DFT results

formula & space group & system & method & result \\
\hline
Ga₆AsP₂Sb₃ (101̄0) & P31m, trigonal & 18.7 Å slab & PBE & ⟨d_NN⟩ 2.469 angstrom; slab thickness between the outermost nuclei 17.70 angstrom; minimum interatomic distance 2.329 angstrom \\
Mn₂SbPSe₆ & R3, rhombohedral & - & LDA & magnetization M 0.8 μ_B/atom \\